Calculated properties

crystal & space group & theory & total magnetic moment per atom [μB per atom] \\
\hline
Hf$_{3}$SiO$_{8}$ & P$\bar{4}$3m & r2SCAN+rVV10 & 0.00 \\
BaAgBi & P63/mmc & r2SCAN+rVV10 & 0.00 \\